Relaxed structures from a DFT study of these cases:
- an O vacancy with added H near the interface of monoclinic HfO2(001) on amorphous SiO2
- an O vacancy near the interface of monoclinic HfO2(001) on amorphous SiO2

They can include metastable forms and reference structures, such as a clean host or a free molecule. Learned potentials proposed many of the starting structures, and made any amorphous part.

A periodic cell (HHf50O177Si39, charge +2, net moment 1 μB), relaxed in r2SCAN:
267
Lattice="11.4649 0 0 0.1224 11.5557 0 0 0 26.6217" pbc="T T T"
O 10.512 1.841 0.103
O 0.536 4.08 0.055
O 2.935 8.631 0.109
O 7.981 8.833 0.086
O 3.48 11.331 0.075
O 1.203 6.737 0.236
O 6.23 4.147 0.292
O 2.839 2.311 0.494
O 9.68 5.333 0.492
O 0.644 9.328 0.522
O 7.502 0.282 0.588
Hf 5.739 11.414 0.62
O 5.505 7.025 0.76
Hf 3.597 6.785 0.994
Hf 10.048 9.028 0.963
Hf 0.822 2.252 1.196
Hf 7.827 4.51 1.235
Hf 4.782 3.187 1.325
Hf 9.171 0.795 1.383
Hf 2.469 10.118 1.538
Hf 0.172 5.591 1.567
Hf 6.879 8.012 1.652
O 1.248 0.333 1.764
O 8.381 2.712 1.827
O 3.705 4.899 1.779
O 5.923 9.763 1.885
O 10.692 7.374 2.009
O 5.538 1.48 2.334
O 7.811 6.199 2.45
O 10.193 10.717 2.407
O 0.977 3.797 2.533
O 3.359 8.392 2.584
O 10.873 1.776 2.723
O 8.673 8.7 2.723
O 6.374 4.053 2.826
O 1.758 6.296 2.805
O 3.917 10.996 2.778
O 3.606 2.864 3.213
O 10.357 5.128 3.209
O 8.18 0.572 3.263
O 1.307 9.762 3.27
O 5.953 7.613 3.487
Hf 0.281 0.031 3.625
Hf 7.22 2.325 3.665
Hf 2.711 4.638 3.664
Hf 9.565 7.002 3.696
Hf 4.921 9.389 3.728
Hf 4.057 1.085 4
Hf 10.93 3.381 4.121
Hf 6.396 5.725 4.143
Hf 1.849 7.963 4.107
Hf 8.747 10.338 4.081
O 2.016 0.826 4.392
O 8.932 3.023 4.548
O 4.399 5.424 4.479
O 6.742 10.052 4.482
O 11.303 7.58 4.575
O 5.942 1.354 5.039
O 10.624 10.581 5.047
O 1.377 3.67 5.086
O 8.289 5.966 5.101
O 3.73 8.283 5.156
O 11.219 1.501 5.302
O 6.686 3.827 5.398
O 2.143 6.123 5.404
O 9.034 8.434 5.387
O 4.464 10.759 5.35
O 3.685 2.102 5.903
O 10.576 4.471 5.91
O 1.458 9.023 5.915
O 8.367 11.402 5.914
O 6.037 6.666 6.038
Hf 1.678 1.791 6.219
Hf 8.574 4.108 6.326
Hf 4.014 6.42 6.344
Hf 10.946 8.693 6.318
Hf 6.377 11.025 6.28
Hf 9.999 0.469 6.692
Hf 5.407 2.801 6.7
Hf 0.849 5.125 6.727
Hf 3.212 9.691 6.713
Hf 7.769 7.412 6.756
O 2.25 11.494 7.006
O 4.463 4.594 7.129
O 6.846 9.216 7.14
O 9.166 2.346 7.263
O 11.443 6.941 7.262
O 10.983 10.347 7.628
O 6.355 1.125 7.692
O 1.746 3.435 7.69
O 8.652 5.737 7.727
O 4.101 8.019 7.762
O 0.204 1.369 7.862
O 4.896 10.597 7.942
O 7.128 3.678 7.998
O 2.524 5.992 8.033
O 9.449 8.253 8.084
O 8.901 0.119 8.535
O 11.174 4.751 8.541
O 2.102 9.346 8.519
O 4.4 2.507 8.568
O 6.736 7.118 8.66
Hf 1.23 11.181 8.788
Hf 8.013 1.92 8.922
Hf 3.443 4.299 8.937
Hf 5.748 8.888 8.938
Hf 10.36 6.593 9.033
Hf 4.846 0.672 9.29
Hf 0.313 2.966 9.26
Hf 7.209 5.293 9.348
Hf 2.584 7.6 9.437
Hf 9.422 9.871 9.384
O 2.882 0.303 9.64
O 5.216 5.01 9.817
O 7.457 9.561 9.831
O 0.591 7.162 10.036
O 9.784 2.179 10.217
O 2.112 3.259 10.249
O 11.288 10.345 10.181
O 6.732 0.927 10.315
O 0.695 1.095 10.289
O 9.062 5.506 10.3
O 4.484 7.84 10.377
O 7.477 3.434 10.546
O 2.945 5.663 10.606
O 5.198 10.315 10.569
O 9.814 8.088 10.886
O 4.489 1.647 11.131
O 11.34 4.077 11.078
O 2.132 8.868 11.128
O 8.992 11.062 11.193
Hf 10.63 0.384 11.413
Hf 2.443 1.338 11.448
Hf 9.363 3.877 11.478
Hf 4.873 6.046 11.546
O 6.862 6.306 11.508
Hf 7.074 10.531 11.669
Hf 6.309 2.268 11.849
Hf 0.26 8.284 11.798
Hf 3.837 9.614 11.92
Hf 1.632 4.638 11.962
O 2.714 11.175 12.318
O 5.322 4.04 12.455
Hf 8.463 7.197 12.511
O 0.402 1.567 12.637
O 1.587 6.782 12.561
O 7.555 8.92 12.576
O 2.763 3.031 12.749
O 11.209 10.379 12.66
O 8.324 2.712 12.893
O 7.171 0.612 13.039
O 4.039 7.795 12.974
O 9.386 5.107 13.055
O 3.507 5.366 13.208
O 5.235 10.717 13.151
O 10.599 7.185 13.299
Si 4.157 3.465 13.505
H 0.484 1.643 13.594
O 5.065 1.945 13.602
O 0.482 4.745 13.574
Si 2.866 6.828 13.566
Si 8.322 1.427 13.903
Si 10.664 5.629 13.961
O 1.177 9.024 14.026
Si 4.914 0.382 14.217
Si 0.191 10.346 14.194
O 8.051 6.95 14.444
O 3.407 0.45 14.768
O 1.039 11.484 14.967
O 3.936 3.69 15.054
O 2.498 7.124 15.116
O 10.354 10.045 15.073
O 7.914 1.766 15.431
O 5.842 0.283 15.527
Si 1.769 8.513 15.499
O 10.523 5.396 15.554
Si 2.482 11.298 15.739
O 2.782 9.701 15.903
Si 8.062 7.173 16.034
Si 6.625 1.4 16.408
O 0.471 8.483 16.436
O 6.617 7.667 16.516
O 9.185 8.263 16.477
Si 10.452 9.209 16.472
Si 4.377 3.606 16.596
O 5.751 2.737 16.676
O 8.478 5.881 16.949
O 4.543 5.144 17.023
Si 10.028 5.44 17.117
O 2.389 0.398 17.176
O 3.169 2.919 17.413
O 4.303 7.761 17.587
O 10.444 10.238 17.684
O 7.033 0.739 17.809
O 11.026 6.505 17.839
Si 5.84 8.302 17.773
O 6.153 9.884 17.786
O 2.235 6.11 17.953
Si 3.844 6.241 17.994
O 10.111 4.149 18.122
Si 2.666 1.609 18.211
Si 6.912 10.967 18.736
Si 0.867 6.336 18.799
O 1.254 1.857 18.92
O 3.838 1.202 19.22
O 6.334 7.769 19.224
Si 9.99 10.532 19.211
O 8.374 10.53 19.281
O 4.465 5.92 19.45
O 10.552 0.375 19.608
O 1.088 7.675 19.647
Si 10.604 4.217 19.708
O 0.534 5.056 19.732
O 5.925 11.214 19.988
Si 0.199 1.444 20.081
Si 5.814 6.529 20.116
O 7.027 5.478 20.219
O 10.594 9.375 20.163
O 10.837 2.784 20.387
Si 4.666 0.685 20.507
O 1.709 10.065 20.495
O 9.516 4.949 20.646
Si 0.607 8.864 20.598
O 5.496 1.904 21.15
O 1.049 0.908 21.358
Si 8.084 5.022 21.361
O 3.576 0.002 21.509
O 5.359 6.942 21.615
Si 2.124 11.168 21.63
O 7.565 3.563 21.91
O 5.076 4.297 22.005
O 0.547 8.372 22.136
Si 6.051 3.015 22.169
O 8.151 6.147 22.552
Si 4.958 5.776 22.662
O 1.75 10.513 23.08
O 3.481 5.907 23.23
Si 0.77 9.253 23.468
O 5.949 2.34 23.655
O 5.972 5.846 23.922
Si 7.39 6.589 23.928
O 10.811 9.758 24.013
O 7.159 8.161 24.21
O 10.174 0.67 24.315
O 11.167 2.999 24.42
O 1.766 4.509 24.395
O 3.509 1.41 24.55
O 8.314 10.413 24.494
Si 3.231 5.11 24.621
O 1.384 8.328 24.631
O 10.818 5.556 24.741
Si 4.823 2.372 24.797
Si 9.841 10.749 24.809
O 4.232 3.861 24.912
Si 0.346 4.338 25.057
Si 11.095 1.615 25.196
O 8.231 6.022 25.199
Si 7.312 9.392 25.26
O 1.142 1.114 25.684
Si 9.742 6.239 25.73
O 5.978 10.174 25.698
O 3.44 6.104 25.82
Si 2.781 1.1 25.96
O 10.187 7.746 26.006
Si 1.429 8.209 26.224
O 5.279 1.805 26.276
O 10.005 10.775 26.433

A periodic cell (HHf50O177Si39, charge +1), relaxed in r2SCAN:
267
Lattice="11.4649 0 0 0.1224 11.5557 0 0 0 26.6217" pbc="T T T"
O 0.557 4.079 0.035
O 10.497 1.836 0.09
O 2.888 8.645 0.09
O 7.943 8.852 0.116
O 3.456 11.319 0.093
O 1.181 6.732 0.205
O 6.12 4.162 0.293
O 2.781 2.289 0.508
O 9.659 5.275 0.546
O 0.591 9.305 0.507
O 7.454 0.258 0.603
Hf 5.682 11.403 0.656
O 5.461 7.006 0.75
Hf 3.549 6.775 0.934
Hf 9.996 9.014 0.967
Hf 0.781 2.225 1.21
Hf 7.74 4.492 1.214
Hf 9.122 0.789 1.387
Hf 4.705 3.185 1.374
Hf 2.401 10.092 1.546
Hf 0.131 5.575 1.57
Hf 6.815 8 1.666
O 1.188 0.31 1.784
O 8.294 2.688 1.799
O 3.591 4.894 1.75
O 5.83 9.733 1.881
O 10.629 7.35 2.003
O 5.457 1.441 2.36
O 7.736 6.162 2.442
O 10.119 10.689 2.397
O 0.898 3.764 2.536
O 3.274 8.344 2.565
O 10.805 1.738 2.739
O 8.605 8.666 2.723
O 6.282 4.016 2.811
O 1.656 6.264 2.832
O 3.829 10.953 2.803
O 3.515 2.837 3.227
O 10.318 5.106 3.231
O 8.124 0.552 3.272
O 1.224 9.722 3.267
O 5.879 7.578 3.491
Hf 0.316 11.542 3.65
Hf 7.118 2.28 3.667
Hf 2.597 4.606 3.689
Hf 9.48 6.958 3.693
Hf 4.817 9.34 3.747
Hf 3.95 1.044 4.026
Hf 10.84 3.343 4.14
Hf 6.299 5.68 4.144
Hf 1.755 7.924 4.118
Hf 8.648 10.3 4.087
O 1.916 0.754 4.434
O 8.834 3.012 4.506
O 4.3 5.38 4.465
O 6.634 10.037 4.452
O 11.208 7.542 4.574
O 5.841 1.302 5.041
O 1.283 3.615 5.103
O 8.193 5.916 5.093
O 10.525 10.537 5.055
O 3.619 8.236 5.153
O 11.128 1.455 5.359
O 6.571 3.763 5.382
O 2.037 6.055 5.422
O 8.926 8.377 5.372
O 4.351 10.707 5.373
O 3.566 2.03 5.906
O 10.466 4.378 5.947
O 1.338 8.975 5.923
O 8.255 11.302 5.928
O 5.928 6.567 6.037
Hf 1.571 1.705 6.295
Hf 8.454 4.032 6.325
Hf 10.83 8.601 6.331
Hf 6.256 10.954 6.295
Hf 3.906 6.329 6.355
Hf 9.878 0.407 6.714
Hf 5.288 2.727 6.708
Hf 3.074 9.643 6.744
Hf 0.743 5.021 6.771
Hf 7.665 7.336 6.751
O 4.319 4.5 7.138
O 6.655 9.104 7.071
O 2.123 11.439 7.108
O 8.964 2.237 7.171
O 11.31 6.833 7.244
O 6.18 1.032 7.69
O 1.614 3.32 7.723
O 8.527 5.643 7.731
O 3.955 7.933 7.744
O 10.853 10.26 7.664
O 0.06 1.249 7.997
O 6.979 3.599 7.991
O 2.402 5.88 8.047
O 9.333 8.162 8.026
O 4.746 10.511 7.979
O 8.78 0.064 8.519
O 4.221 2.391 8.541
O 1.966 9.265 8.524
O 11.094 4.649 8.613
O 6.608 7.024 8.646
Hf 7.866 1.854 8.918
Hf 5.615 8.787 8.915
Hf 1.055 11.086 8.94
Hf 3.264 4.164 8.972
Hf 10.201 6.475 9.034
Hf 4.679 0.595 9.328
Hf 9.396 9.813 9.311
Hf 0.099 2.831 9.395
Hf 7.043 5.193 9.362
Hf 2.43 7.496 9.397
O 7.378 9.489 9.65
O 2.696 0.18 9.77
O 5.041 4.924 9.804
O 9.563 2.366 9.963
O 0.477 7.026 9.956
O 11.232 10.031 10.236
O 6.587 0.84 10.314
O 1.946 3.131 10.322
O 8.906 5.348 10.301
O 4.333 7.735 10.341
O 0.424 0.936 10.619
O 7.219 3.335 10.573
O 5.125 10.182 10.591
O 2.783 5.562 10.651
O 9.608 7.885 10.787
O 4.298 1.692 11.079
O 2.018 8.824 11.101
O 8.961 10.904 11.094
O 11.153 3.858 11.254
Hf 9.1 3.727 11.498
O 6.702 6.175 11.483
Hf 7.087 10.423 11.458
Hf 2.326 1.187 11.6
Hf 4.716 5.925 11.561
Hf 11.513 8.16 11.741
Hf 3.7 9.381 11.84
Hf 6.071 2.169 11.903
Hf 1.461 4.571 12.005
Hf 10.715 11.408 11.975
Hf 8.322 7.112 12.441
O 7.276 8.787 12.448
O 3.298 11.175 12.429
O 5.094 3.987 12.481
O 1.472 6.83 12.64
O 2.547 2.976 12.841
O 11.057 9.723 12.816
O 6.145 0.138 12.897
O 7.888 2.578 12.958
O 4.008 7.653 12.956
O 0.809 0.578 13.111
O 9.151 5.004 13.055
O 10.438 7.031 13.186
O 3.295 5.302 13.31
O 9.434 0.641 13.414
Si 3.936 3.487 13.584
O 0.344 4.742 13.612
Si 2.749 6.824 13.628
O 4.779 1.947 13.704
Si 10.455 5.534 13.928
H 10.139 2.907 14.036
Si 8.974 2.01 14.107
O 1.816 9.759 14.215
Si 5.335 0.502 14.269
O 8.104 7.04 14.424
Si 1.113 11.262 14.459
O 4.442 10.993 14.917
O 2.478 7.37 15.12
O 3.874 3.704 15.153
O 11.202 11.043 15.29
O 2.019 0.476 15.455
O 6.367 0.722 15.452
O 10.264 5.274 15.516
O 9.29 9.114 15.505
O 8.427 2.111 15.645
Si 1.886 8.822 15.566
Si 8.405 7.772 15.823
O 0.392 8.689 16.138
Si 10.628 9.77 16.123
Si 3.354 11.184 16.128
Si 7.034 1.795 16.441
O 6.093 3.117 16.548
O 6.984 8.053 16.51
Si 4.631 3.832 16.562
O 2.844 9.694 16.557
O 4.755 5.423 16.767
O 9.202 6.966 17.01
Si 10.316 5.798 17.052
O 3.768 0.507 17.364
O 0.328 6.37 17.378
O 3.625 3.153 17.621
O 10.296 10.225 17.616
O 4.73 7.938 17.701
Si 6.246 8.525 17.85
O 6.456 10.121 17.84
O 7.167 1.093 17.892
Si 4.309 6.394 17.981
Si 3.243 1.745 18.307
O 10.053 4.715 18.262
O 2.745 6.264 18.265
O 1.661 1.611 18.584
Si 1.224 6.473 18.717
Si 7.081 11.284 18.779
Si 10.11 10.715 19.131
O 5.153 5.84 19.238
O 10.829 0.512 19.328
O 6.778 7.915 19.275
O 1.097 7.902 19.431
O 8.529 10.916 19.402
O 4.05 1.713 19.684
Si 10.809 4.446 19.709
O 0.692 5.347 19.743
Si 0.54 1.516 19.765
O 11.271 2.929 19.927
O 5.988 11.378 19.959
Si 6.281 6.604 20.098
O 10.715 9.616 20.15
O 7.521 5.618 20.355
Si 0.71 9.011 20.51
O 1.882 10.144 20.46
Si 4.858 0.806 20.735
O 9.876 4.827 20.979
O 1.271 1.037 21.149
O 5.869 1.76 21.537
O 5.548 6.911 21.525
O 3.72 0.023 21.611
Si 8.407 5.056 21.586
Si 2.24 11.265 21.591
O 5.254 4.254 21.933
O 0.635 8.463 22.039
O 7.772 3.644 22.134
Si 6.269 3.065 22.37
Si 5.072 5.746 22.549
O 8.377 6.188 22.771
O 1.711 10.641 23.019
O 3.575 5.866 23.085
Si 0.774 9.334 23.398
O 6.067 2.552 23.906
O 6.029 5.806 23.857
O 10.789 9.788 23.937
Si 7.413 6.584 24.031
O 10.146 0.686 24.316
O 1.694 4.745 24.324
O 7.125 8.147 24.277
O 11.28 2.969 24.399
Si 3.217 5.203 24.529
O 8.292 10.401 24.488
O 3.54 1.429 24.578
O 1.36 8.408 24.59
O 10.681 5.47 24.759
Si 9.824 10.749 24.786
Si 4.805 2.453 24.889
O 4.1 3.895 24.922
Si 0.342 4.357 25.047
Si 11.107 1.6 25.191
Si 7.284 9.411 25.29
O 8.12 6.003 25.382
O 1.135 1.049 25.674
O 3.458 6.239 25.691
O 5.946 10.195 25.702
Si 9.682 6.191 25.795
Si 2.771 1.086 25.967
O 10.135 7.704 26.009
Si 1.391 8.214 26.186
O 5.213 1.833 26.358
O 9.983 10.757 26.41

A periodic cell (HHf50O177Si39, net moment 1 μB), relaxed in r2SCAN:
267
Lattice="11.4649 0 0 0.1224 11.5557 0 0 0 26.6217" pbc="T T T"
O 0.532 4.085 0.037
O 10.497 1.834 0.087
O 2.879 8.652 0.079
O 7.935 8.851 0.107
O 3.453 11.328 0.081
O 1.18 6.731 0.204
O 6.138 4.177 0.291
O 2.775 2.303 0.498
O 9.636 5.293 0.524
O 0.583 9.31 0.506
O 7.448 0.251 0.619
O 5.464 7.019 0.733
Hf 5.67 11.41 0.694
Hf 3.555 6.787 0.932
Hf 9.991 9.018 0.973
Hf 0.779 2.235 1.211
Hf 7.748 4.494 1.231
Hf 9.121 0.789 1.393
Hf 4.72 3.201 1.384
Hf 2.405 10.101 1.544
Hf 0.13 5.584 1.577
O 3.604 4.91 1.738
Hf 6.821 7.992 1.675
O 1.192 0.318 1.768
O 8.299 2.686 1.787
O 5.848 9.728 1.88
O 10.629 7.356 1.994
O 5.467 1.448 2.354
O 10.128 10.689 2.392
O 0.909 3.773 2.531
O 7.744 6.165 2.456
O 3.286 8.351 2.555
O 10.811 1.747 2.729
O 8.612 8.668 2.717
O 6.288 4.021 2.812
O 1.663 6.272 2.824
O 3.857 10.967 2.767
O 3.533 2.855 3.217
O 10.329 5.12 3.225
O 8.145 0.562 3.279
O 1.245 9.738 3.263
O 5.88 7.58 3.487
Hf 0.21 0.004 3.649
Hf 7.142 2.296 3.677
Hf 2.613 4.623 3.695
Hf 9.494 6.971 3.707
Hf 4.828 9.35 3.746
Hf 3.97 1.057 4.02
Hf 10.859 3.355 4.145
Hf 1.771 7.935 4.126
Hf 8.664 10.301 4.092
Hf 6.316 5.689 4.167
O 1.936 0.772 4.41
O 6.648 10.035 4.439
O 8.851 3.055 4.477
O 4.319 5.388 4.467
O 11.226 7.558 4.562
O 5.862 1.316 5.018
O 10.55 10.552 5.046
O 1.309 3.639 5.09
O 8.22 5.929 5.109
O 3.642 8.252 5.153
O 11.151 1.471 5.33
O 4.366 10.726 5.346
O 6.597 3.781 5.376
O 2.066 6.083 5.412
O 8.948 8.386 5.369
O 3.59 2.051 5.885
O 10.494 4.382 5.948
O 1.357 8.985 5.917
O 8.277 11.28 5.92
O 5.955 6.584 6.046
Hf 1.592 1.725 6.287
Hf 8.476 4.054 6.335
Hf 10.848 8.615 6.344
Hf 6.275 10.952 6.29
Hf 3.927 6.354 6.373
Hf 9.905 0.409 6.7
Hf 5.314 2.743 6.701
Hf 0.77 5.06 6.777
Hf 7.702 7.34 6.786
Hf 3.091 9.661 6.752
O 8.938 2.214 7.068
O 4.364 4.527 7.134
O 6.694 9.107 7.076
O 2.149 11.457 7.078
O 11.332 6.863 7.23
O 6.194 1.042 7.632
O 1.652 3.345 7.7
O 10.885 10.265 7.665
O 8.579 5.642 7.764
O 3.992 7.955 7.756
O 0.093 1.277 7.949
O 4.775 10.51 7.936
O 7.014 3.617 7.995
O 2.451 5.912 8.044
O 9.353 8.184 8.031
O 8.829 0.082 8.494
O 4.247 2.41 8.512
O 1.995 9.296 8.526
O 11.165 4.712 8.588
O 6.661 7.024 8.674
Hf 7.917 1.869 8.871
Hf 5.657 8.793 8.928
Hf 1.052 11.111 8.932
Hf 3.325 4.201 8.971
Hf 10.245 6.509 9.077
Hf 4.682 0.594 9.273
Hf 0.17 2.891 9.352
Hf 7.127 5.2 9.436
Hf 2.495 7.549 9.445
Hf 9.413 9.833 9.351
O 2.695 0.196 9.725
O 9.632 2.51 9.744
O 7.392 9.539 9.672
O 5.101 4.867 9.853
O 0.545 7.086 9.944
O 6.588 0.851 10.2
O 2.027 3.156 10.298
O 11.252 10.101 10.266
O 8.971 5.434 10.405
O 4.429 7.725 10.37
O 5.129 10.22 10.526
O 0.422 0.976 10.585
O 7.367 3.318 10.574
O 2.833 5.601 10.642
O 9.702 7.945 10.73
O 4.3 1.634 11.042
O 2.129 8.845 11.14
O 8.945 11.013 11.07
O 11.251 3.981 11.168
Hf 2.287 1.19 11.543
O 6.715 6.12 11.494
Hf 7.066 10.451 11.514
Hf 9.248 3.538 11.564
Hf 4.727 5.92 11.604
Hf 6.104 2.178 11.742
Hf 0.125 8.23 11.744
Hf 3.841 9.471 11.919
Hf 1.532 4.593 12.002
Hf 10.652 11.51 12.016
H 10.144 1.976 12.229
Hf 8.418 7.021 12.32
O 7.536 8.749 12.308
O 5.101 3.898 12.532
O 3.167 11.199 12.458
O 1.49 6.872 12.661
O 2.565 2.909 12.796
O 11.082 9.768 12.819
O 7.802 2.447 13.006
O 4.058 7.682 12.978
O 9.256 4.772 13.127
O 10.467 6.912 13.087
O 5.626 10.538 13.127
O 0.76 0.619 13.162
O 3.326 5.343 13.29
Si 3.992 3.199 13.522
O 9.158 0.233 13.618
O 4.823 1.679 13.575
O 0.443 4.681 13.632
Si 2.789 6.85 13.618
Si 10.528 5.447 13.906
Si 5.28 0.198 14.138
Si 8.245 1.381 14.144
O 1.854 9.764 14.246
O 8.126 6.943 14.33
Si 1.123 11.257 14.464
O 6.746 0.693 14.889
O 3.786 3.445 15.07
O 2.51 7.369 15.131
O 11.225 11.008 15.317
O 4.622 11.268 15.441
O 2.023 0.454 15.501
O 10.357 5.262 15.513
O 9.312 9.018 15.454
O 8.431 2.077 15.645
Si 1.9 8.806 15.576
Si 8.385 7.69 15.718
O 0.399 8.653 16.136
Si 10.622 9.715 16.082
Si 7.011 1.655 16.331
Si 3.277 11.203 16.334
O 5.926 2.827 16.442
O 6.956 8.048 16.379
Si 4.5 3.633 16.482
O 2.829 9.662 16.609
O 4.683 5.215 16.675
Si 10.265 5.761 17.043
O 9.088 6.863 16.959
O 0.214 6.417 17.471
O 3.496 3.048 17.584
O 4.684 7.725 17.559
O 10.218 10.184 17.564
O 3.482 0.388 17.718
O 7.045 0.81 17.674
Si 6.176 8.354 17.739
Si 4.238 6.202 17.883
O 6.26 9.951 17.89
O 10 4.654 18.242
O 2.676 6.115 18.193
Si 3.07 1.768 18.461
O 1.486 1.749 18.722
Si 1.191 6.371 18.744
Si 6.957 11.126 18.735
O 6.725 7.715 19.143
Si 10.023 10.605 19.093
O 5.08 5.661 19.151
O 8.42 10.788 19.348
O 10.717 0.408 19.376
O 1.162 7.758 19.552
Si 10.72 4.39 19.706
O 0.678 5.173 19.705
O 3.939 1.854 19.807
Si 0.355 1.479 19.856
O 5.881 11.447 19.882
O 10.995 2.843 20.038
Si 6.196 6.449 20.007
O 10.656 9.464 20.054
O 7.429 5.474 20.315
Si 0.657 8.93 20.513
O 1.781 10.114 20.456
Si 4.778 0.841 20.742
O 9.831 4.906 20.959
O 1.131 0.983 21.209
O 5.461 6.827 21.415
O 3.635 0.005 21.566
O 5.837 1.712 21.582
Si 8.354 5.04 21.569
Si 2.157 11.227 21.592
O 5.24 4.209 21.957
O 7.767 3.616 22.149
O 0.548 8.441 22.057
Si 6.264 3.029 22.395
Si 5.034 5.719 22.522
O 8.303 6.219 22.701
O 1.685 10.593 23.027
O 3.541 5.839 23.067
Si 0.726 9.307 23.414
O 5.992 5.858 23.818
O 6.087 2.538 23.935
O 10.75 9.783 23.946
Si 7.385 6.623 23.996
O 10.143 0.688 24.312
O 1.694 4.717 24.339
O 7.106 8.184 24.257
O 11.254 2.978 24.398
Si 3.211 5.2 24.533
O 8.267 10.43 24.497
O 3.548 1.442 24.578
O 1.326 8.385 24.593
O 10.684 5.487 24.746
Si 9.801 10.761 24.796
Si 4.812 2.457 24.908
O 4.121 3.907 24.914
Si 0.327 4.361 25.051
Si 11.102 1.604 25.19
O 8.123 6.028 25.316
Si 7.263 9.43 25.3
O 1.135 1.056 25.649
O 3.453 6.251 25.678
O 5.928 10.21 25.716
Si 9.673 6.209 25.775
Si 2.767 1.096 25.964
O 10.132 7.717 26
Si 1.379 8.214 26.193
O 5.214 1.845 26.374
O 9.974 10.765 26.413
